Calculated properties

Calculations on the recoil ejection of SH from the surface of Ge(100)-(2×1), with one SH and one H on each dimer, and every SH on the same side of the row (T = 0 K, supercell area 1.28 nm², outward normal recoil of the whole SH species, with its S atom 0.23 Å deeper than the topmost atom and 1 S–Ge bond to the surface) with r²SCAN (remark: Bader's method divides the host's own bonds unreliably) yield a mean Bader charge of the Ge bonded to it (before the kick) of 0.32 e.